monoclinic Al2In3PAs4 (space group Cm, monoclinic) by PBE (remark: without LO-TO splitting) => ω_max(Γ) 396 cm⁻¹
orthorhombic Hf4CN (space group Cmmm, orthorhombic) by SevenNet-l3i5 (machine-learned potential) (remark: without LO-TO splitting) => ω_max(Γ) 424 cm⁻¹
Ni2AuAg (space group C2/m) by EAM (force field) (remark: without LO-TO splitting) => ω_max(Γ) 221 cm⁻¹
hexagonal AlW2N (space group P6_3/mmc, hexagonal) by PET-MAD-S 1.6 (machine-learned potential) (remark: without LO-TO splitting) => ω_max(Γ) 599 cm⁻¹
rhombohedral Zn2PBr (space group R3m, rhombohedral) by PET-OMAD-S+D3(BJ) (machine-learned potential) (remark: without LO-TO splitting) => ω_max(Γ) 371 cm⁻¹
YScInN3 (space group Imm2) by PET-OMAD-S (machine-learned potential) (remark: without LO-TO splitting) => ω_max(Γ) 534 cm⁻¹
monoclinic GaInSeTe (space group C2, monoclinic) by PBE (remark: without LO-TO splitting) => ω_max(Γ) 229 cm⁻¹
Cs3BrI2 (space group Cmmm) by MACE-MPA-0 (machine-learned potential) (remark: without LO-TO splitting) => ω_max(Γ) 72 cm⁻¹
BiSi2NbO8 (space group I-4m2) by PBEsol (remark: without LO-TO splitting) => ω_max(Γ) 1039 cm⁻¹
rhombohedral GaInSSe (space group R3m, rhombohedral) by PBE+D3(BJ) (remark: without LO-TO splitting) => ω_max(Γ) 292 cm⁻¹
trigonal ordered ZnSe0.5Te0.5 (space group P3m1, trigonal) by PBE (remark: without LO-TO splitting) => ω_max(Γ) 197 cm⁻¹
trigonal ordered HgS0.5Se0.5 (space group P3m1, trigonal) by PBEsol (remark: without LO-TO splitting) => ω_max(Γ) 243 cm⁻¹
orthorhombic GaIn2Sb3 (space group Imm2, orthorhombic) by PET-OMAD-S (machine-learned potential) (remark: without LO-TO splitting) => ω_max(Γ) 201 cm⁻¹
rhombohedral ordered CdS0.2Se0.8 (space group R3m, rhombohedral) by PBE (remark: without LO-TO splitting) => ω_max(Γ) 261 cm⁻¹
W2MoN3 (space group Cm) by PBE (remark: without LO-TO splitting) => ω_max(Γ) 507 cm⁻¹
cubic MnKCsH6 (space group F-43m, cubic) by MACE-MPA-0 (machine-learned potential) (remark: without LO-TO splitting) => ω_max(Γ) 1672 cm⁻¹
Ti2W3 (space group C2/m) by EAM (force field) (remark: without LO-TO splitting) => ω_max(Γ) 294 cm⁻¹
trigonal ordered W0.5Mo0.5N (space group P3m1, trigonal) by PET-OMat-S (machine-learned potential) (remark: without LO-TO splitting) => ω_max(Γ) 671 cm⁻¹
tetragonal FeTi2Hf (space group P4/mmm, tetragonal) by LDA (remark: without LO-TO splitting) => ω_max(Γ) 287 cm⁻¹
monoclinic BaAsBr (space group Cc, monoclinic) by PBEsol (remark: without LO-TO splitting) => ω_max(Γ) 123 cm⁻¹
rhombohedral NiFe2CrTi4 (space group R3m, rhombohedral) by PET-OMat-S (machine-learned potential) (remark: without LO-TO splitting) => ω_max(Γ) 282 cm⁻¹
orthorhombic Ni2CoMn (space group Pmmm, orthorhombic) by MEAM (force field) (remark: not the ground state; without LO-TO splitting) => ω_max(Γ) 292 cm⁻¹
rhombohedral Sr2NF (strontium nitride fluoride) (space group R-3m, rhombohedral) by PET-MAD-S 1.6 (machine-learned potential) (remark: without LO-TO splitting) => ω_max(Γ) 428 cm⁻¹
CdZn4S3Te2 (space group R3m) by PET-MAD-S 1.6 (machine-learned potential) (remark: without LO-TO splitting) => ω_max(Γ) 328 cm⁻¹
orthorhombic ordered In0.4Al0.6As (space group Imm2, orthorhombic) by PET-OMAD-S+D3(BJ) (machine-learned potential) (remark: without LO-TO splitting) => ω_max(Γ) 361 cm⁻¹
HfTiN2 (space group C2/m) by PET-OMAD-S (machine-learned potential) (remark: without LO-TO splitting) => ω_max(Γ) 632 cm⁻¹
tetragonal Al2NiRu (space group P4/mmm, tetragonal) by r²SCAN (remark: without LO-TO splitting) => ω_max(Γ) 391 cm⁻¹
orthorhombic MoSiO4 (space group Cmmm, orthorhombic) by PET-OMAD-S (machine-learned potential) (remark: without LO-TO splitting) => ω_max(Γ) 863 cm⁻¹
rhombohedral NiTiSi4 (space group R-3m, rhombohedral) by SevenNet-l3i5 (machine-learned potential) (remark: without LO-TO splitting) => ω_max(Γ) 422 cm⁻¹
Fe5Ni (space group Cmmm) by PBE (remark: without LO-TO splitting) => ω_max(Γ) 298 cm⁻¹
orthorhombic Ni2Fe3 (space group Immm, orthorhombic) by MEAM (force field) (remark: doubtful: it relaxed to a cell whose proportions differ from the given one's by over 8%; without LO-TO splitting) => ω_max(Γ) 300 cm⁻¹
tetragonal NiPtCoRu (space group P4mm, tetragonal) by PBEsol (remark: without LO-TO splitting) => ω_max(Γ) 264 cm⁻¹